[CCSD(T)//ωB97X-D3(BJ)] gas-phase ligand exchange SiH3N(CH3)2 + AlH(CH3)2 → SiH4 + Al(N(CH3)2)(CH3)2 (remark: not checked against measurements): ΔH‡(298 K) relative to separated reactants on the singlet surface = -46.5 kJ/mol
[transition-state theory on HSE06-D3(BJ)//r2SCAN+rVV10] H-Ge(110) surface with each top Ge atom singly terminated, etch step (*Ge)(*GeH)2GeH + MeOH(g) → (*Ge)(*GeH)2Ge(OCH3) + H2(g) (MeOH replacing H), 1.36 nm² surface cell (remark: r2SCAN+rVV10 missed its lab check on barriers): base-10 logarithm of the reaction rate in s⁻¹ per unoccupied site, starting from the gaseous reactant at 1 Torr and 25 °C = -23.3, base-10 logarithm of the reaction rate in s⁻¹ per unoccupied site, starting from the gaseous reactant at 1 Torr and 250 °C = -12.3, base-10 logarithm of the reaction rate in s⁻¹ per unoccupied site, starting from the gaseous reactant at 1 Torr and 600 °C = -6.3, log10(k/s⁻¹) for barrier crossing from the adsorbed state at 25 °C = -16.6, log10(k/s⁻¹) for barrier crossing from the adsorbed state at 250 °C = -4.5
[HSE06-D3//r2SCAN+rVV10] NO/β-Ga2O3(010) adsorption system, bare surface, not dissociated, surface concentration 0.73E14 cm-2 (remark: not checked against measurements; the surface is metastable, as it has a lower form; a bond of the surface opens): binding energy to the surface (negative if bound) = -0.76 eV
[RPBE + dilute-defect thermodynamics with r2SCAN vibrations] orthorhombic Zr-Al compound ZrAl in Cmcm, vacancy on the zirconium sublattice (VZr) (remark: the same calculation in r2SCAN missed its lab check on diffusion in compounds): base-10 logarithm of the equilibrium number of defects per lattice site at 400 °C in the stoichiometric compound = -19.7, base-10 logarithm of the equilibrium number of defects per lattice site at 400 °C in off-stoichiometric material with 0.2 at.% excess aluminum = -16.6, base-10 logarithm of the equilibrium number of defects per lattice site at 400 °C in off-stoichiometric material with 0.2 at.% excess zirconium = -22.7
[a mean-field microkinetic model on RPBE//rev-vdW-DF2 (worse than guessing on published processes)] Ru(MeCp)2/NH3 thermal ALD of Ru on Ru(0001), doses: 10 Pa for 2 s then 100 Pa for 10 s, with 5 s purges (remark: this model missed its lab check; the model has no sink for the precursor's carbon, so any that stays limits growth; no growth of Ru; that may be false, as this functional puts deposition too far uphill): net Ru gain per ALD cycle at a substrate temperature of 100 °C = 0.00 atoms/nm², net Ru gain per ALD cycle at a substrate temperature of 200 °C = 0.00 atoms/nm², net Ru gain per ALD cycle at a substrate temperature of 300 °C = 0.00 atoms/nm², net Ru gain per ALD cycle at a substrate temperature of 400 °C = 0.00 atoms/nm²
[transition-state theory on r2SCAN-D4//PBE0-D3(BJ)] gas-phase reaction Fe(dmap)2 + H2O → Fe(OH)(dmap) + Hdmap, dmap: 1-dimethylamino-2-propoxo (remark: not checked against measurements; the saddle lies below the separated products; a ground state's spin is unsure; the reactants first form a complex; the barrier from the reactants' complex may be much higher): log10 of the reaction frequency per molecule (s⁻¹) in 100 Pa of co-reactant at 200 °C = 3.8, log10 of the reaction frequency per molecule (s⁻¹) in 100 Pa of co-reactant at 300 °C = 4.3, log10 of the reaction frequency per molecule (s⁻¹) in 100 Pa of co-reactant at 400 °C = 4.0
[r2SCAN] interstitial carbon at the asymmetric 35.4° Σ27 grain boundary (1 -4 1)/(-11 -4 5) in face-centred cubic rhodium, site ranked 117 of 129 by stability with a machine-learned interatomic potential (1 = most stable), 1.09 solute atoms/nm² (remark: not checked against measurements): segregation energy E_seg, referenced to the lowest-energy site in bulk Rh (negative means segregation is favorable) = 0.71 eV
[r2SCAN] amorphous InGaZnO_x (In/Ga/Zn molar ratio 1/3/2), O atom (bonded to 2 In and 1 Ga at 1.84 to 2.19 Å), undefected host, quenched structure no. 1 (remark: such values missed their lab check; a learned potential made the glass): C_Q(¹⁷O) = 3.74 MHz, quadrupolar asymmetry = 0.54
[r2SCAN+rVV10] TiO2(110) (rutile, initially clean) + 2.6 HCl(ads) per nm², 1.15 nm² surface cell (remark: sensitive to the slab's thickness): q_H from Bader charge analysis, averaged over added H with 1 O in the first coordination shell = 0.62 e, average H–O distance for added H with 1 bonded O neighbours = 0.973 Å
[rev-vdW-DF2 on r2SCAN+rVV10 geometries] OSG (SiCOH) with two methyl groups per three Si atoms (modeled as Si27C18O45H54), one CO molecule, lowest-energy site in one cell, centered 2.84 Å from the nearest atom of the pristine glass, shortest contact O–H 2.72 Å (remark: not checked against measurements; the glass is a bond-switching model): incorporation energy E_inc (free-gas reference, negative means bound) = -0.25 eV
[r2SCAN + Boltzmann transport with a constant relaxation time] orthorhombic tantalum boride (TaB) in Cmcm, structure optimized with r2SCAN, axes chosen so that b > a > c (remark: this method missed its lab check on Hall coefficients for a constant mean free path): ordinary low-field Hall coefficient RH for B ∥ a at 295 K (negative for electrons) = -5.30 ×10⁻¹⁰ m³/C, ordinary RH at 295 K (H ∥ b, low-field limit, negative if electron-like) = -4.72 ×10⁻¹⁰ m³/C, 295 K low-field ordinary Hall coefficient (B along c, electrons negative, holes positive) = -9.60 ×10⁻¹⁰ m³/C, ordinary ⟨RH⟩ (295 K, B → 0, orientation average) = -6.54 ×10⁻¹⁰ m³/C
[r2SCAN] Sc substituting for Al at the coincidence interface of Al3Sc(111) with N-terminated TiN(111), one antisite atom per 0.87 nm², matched at 1:4 surface cells, rotated by 0°, TiN strained by -3.4% and -3.4% (remark: this method missed its lab check; an idealized interface, with no sites tried inside the TiN; the conductor would break within itself first): negative of the Rice–Wang embrittling potency for an antisite atom on the TiN fracture surface = -3.27 eV, change in the ideal work of separation per unit area, antisite on the TiN fracture surface = -0.60 J m⁻²